DFT results

bare TiN (100) substrate, F atom (bonded to C, and to Ti of the surface; one of 2 alike) of intact adsorbed CH2F2, θ = 0.86 nm⁻² by r2SCAN ΔSCF on r2SCAN+rVV10 geometries (remark: its lab check passed, but had no case like this; the hole is probably overscreened in this small cell) => E$_{B}$(F 1s) (E$_{F}$ = 0, calibrated to one experimental line) 689.05 eV
non-crystalline HfO$_{2}$ carrying 6.7 fluorine atoms per nm² of surface, F atom (bonded to C; one of 2 alike) of intact adsorbed CHF3, θ = 0.84 nm⁻² by PBEsol ΔSCF on r2SCAN+rVV10 geometries (remark: its lab check passed, but had no case like this; one small patch, and a learned potential made the glass; the surface is metastable, as it has a lower form) => E$_{B}$(F 1s) (adsorbate-free surface E$_{vac}$ = 0, calibrated to one experimental line) 694.40 eV
Si(100)-(2×1), with one NH2 and one H on each dimer, and every NH2 on the same side of the row, F atom (bonded to Si; 1.6 Å above the adsorbate-free surface's top heavy atom) of intact adsorbed SiF4, coverage 0.85 per nm² by PBEsol ΔSCF on r2SCAN+rVV10 geometries (remark: its lab check passed, but had no case like this) => E$_{B}$(F 1s) (adsorbate-free surface E$_{vac}$ = 0, calibrated to one experimental line) 690.10 eV
surface-hydroxylated bixbyite-structured In$_{2}$O$_{3}$(111) bearing 3.4 bridge-bonded OH per nm², F atom (in F5W; bonded to W; F-W 1.84 Å; one of 2 alike) of the adsorbed product of the step O-H* + WF6 → O-WF5* + HF, θ = 0.56 nm⁻² by HSE06 ΔSCF on r2SCAN+rVV10 geometries (remark: its lab check passed, but had no case like this; the product may have lower forms; less sure, as electrons probably drifted into a level that the hole pulls down) => E$_{B}$(F 1s) (adsorbate-free surface E$_{vac}$ = 0, calibrated to one experimental line) 690.80 eV
clean Cu(111) surface, F atom (bonded to Ga) of intact adsorbed GaF3, θ = 1.14 nm⁻² by r2SCAN ΔSCF on r2SCAN+rVV10 geometries (remark: its lab check passed, but had no case like this) => E$_{B}$(F 1s) (E$_{F}$ = 0, calibrated to one experimental line) 683.14 eV
clean Co(0001) surface, F atom (bonded to W, and to Co of the surface; F-W 1.94 Å, F-surface Co 2.14 Å; one of 2 alike) of intact adsorbed WF6, θ = 1.19 nm⁻² by RPBE ΔSCF on r2SCAN+rVV10 geometries (remark: its lab check passed, but had no case like this; partly dissociated, with a bond stretched by over 18%) => E$_{B}$(F 1s) (E$_{F}$ = 0, calibrated to one experimental line) 684.31 eV
o-Hf$_{0.5}$Zr$_{0.5}$O$_{2}$(100) on a-SiO$_{2}$, added F atom (bonded to 1 Hf at 2.11 Å and 1 Zr at 2.16 Å with an angle of 125°; 0.7 Å into the orthorhombic Hf0.5Zr0.5O2 from the interface) at an O vacancy with added F (charge -1; 0.7 Å into the orthorhombic Hf0.5Zr0.5O2 from the interface) in a stack by r2SCAN ΔSCF on HSE06 geometries (remark: atoms' shifts narrowly missed their lab check; one small model of the interface; the alloy is an ordered stand-in) => core-level F 1s binding energy (from the valence band maximum of orthorhombic Hf0.5Zr0.5O2, calibrated to one measured line) 682.71 eV
layer of (001)-oriented m-HfO$_{2}$ with an amorphous SiO$_{2}$ underlayer, added F atom (bonded to 1 Si at 1.67 Å; 1.5 Å into the amorphous SiO2 from the interface) at an O vacancy with added 2 F (charge -2; 0.2 Å into the amorphous SiO2 from the interface) in a stack by r2SCAN ΔSCF on HSE06 geometries (remark: atoms' shifts narrowly missed their lab check; one small model of the interface; atoms move off their sites) => core-level F 1s binding energy (from the valence band maximum of monoclinic HfO2, calibrated to one measured line) 681.03 eV
bare α-Al$_{2}$O$_{3}$ (0001) substrate, F atom (bonded to S, and to Al of the surface) of intact adsorbed SF4, θ = 0.73 nm⁻² by r2SCAN ΔSCF on r2SCAN+rVV10 geometries (remark: its lab check passed, but had no case like this; partly dissociated, with a bond stretched by over 18%; at best metastable, as a reacted form is lower; less sure, as electrons probably drifted into a level that the hole pulls down) => E$_{B}$(F 1s) (adsorbate-free surface E$_{vac}$ = 0, calibrated to one experimental line) 692.73 eV
bare InP (110) substrate, F atom (in F3S, which has no bond to the surface; bonded to S; F-S 1.53 Å) of reacted SF6 (split into F3S (with no bond to the surface), 2 × F (on In) and F (on P)), θ = 0.68 nm⁻² by r2SCAN ΔSCF on r2SCAN+rVV10 geometries (remark: its lab check passed, but had no case like this; other products may be lower; less sure, as electrons probably drifted into a level that the hole pulls down; a charge-transfer final state, so the main line may lie higher) => E$_{B}$(F 1s) (adsorbate-free surface E$_{vac}$ = 0, calibrated to one experimental line) 693.27 eV
bare Rh(111), F atom (bonded to 3 Rh of the surface; one of 2 alike) of the adsorbed product of the step WF5* → WF4* + F* (earlier: WF6 dissociates at its bond to F), coverage 1.01 per nm² by RPBE ΔSCF on r2SCAN+rVV10 geometries (remark: its lab check passed, but had no case like this; the product may have lower forms) => E$_{B}$(F 1s) (E$_{F}$ = 0, calibrated to one experimental line) 682.70 eV
bare β-Si3N4(0001), F atom (bonded to Si of the surface; F-surface Si 1.58 Å) of reacted CF4 (split into CF2 (on N) and 2 × F (on Si)), coverage 0.67 per nm² by r2SCAN ΔSCF on r2SCAN+rVV10 geometries (remark: its lab check passed, but had no case like this; the surface is metastable, as it has a lower form; other products may be lower) => E$_{B}$(F 1s) (adsorbate-free surface E$_{vac}$ = 0, calibrated to one experimental line) 691.06 eV
(2×1)-reconstructed Ge(100) surface with one Ge–OH and one Ge–H per dimer, all Ge–OH on the same side of the row, F atom (bonded to Ge of the surface; one of 2 alike) of reacted F2 (split into 2 × F (on Ge)), θ = 0.78 nm⁻² by r2SCAN ΔSCF on r2SCAN+rVV10 geometries (remark: other products may be lower) => E$_{B}$(F 1s) (adsorbate-free surface E$_{vac}$ = 0, calibrated to one experimental line) 689.12 eV
zinc-blende ZnS(110) with one H$_{2}$S per top-layer Zn, one third dissociated to SH + H, F atom (in F5W; bonded to W; F-W 1.86 Å; one of 4 alike) of the adsorbed product of the step S-H* + WF6 → S-WF5* + HF, θ = 0.82 nm⁻² by r2SCAN ΔSCF on r2SCAN+rVV10 geometries (remark: its lab check passed, but had no case like this; the surface is metastable, as it has a lower form; the product may have lower forms; less sure, as electrons probably drifted into a level that the hole pulls down) => E$_{B}$(F 1s) (adsorbate-free surface E$_{vac}$ = 0, calibrated to one experimental line) 689.99 eV
clean Pd(111) surface, F atom (in F5W; bonded to W; F-W 1.89 Å; one of 4 alike) of the adsorbed product of the step WF6 → WF5* + F*, θ = 0.95 nm⁻² by r2SCAN ΔSCF on r2SCAN+rVV10 geometries (remark: its lab check passed, but had no case like this; the product may have lower forms) => E$_{B}$(F 1s) (E$_{F}$ = 0, calibrated to one experimental line) 683.61 eV
bare GaAs (110) substrate, F atom (in F5W; bonded to W; F-W 1.87 Å) of the adsorbed product of the step WF6 → WF5* + F*, θ = 0.74 nm⁻² by PBEsol ΔSCF on r2SCAN+rVV10 geometries (remark: its lab check passed, but had no case like this; the product may have lower forms; less sure, as electrons probably drifted into a level that the hole pulls down) => E$_{B}$(F 1s) (adsorbate-free surface E$_{vac}$ = 0, calibrated to one experimental line) 689.37 eV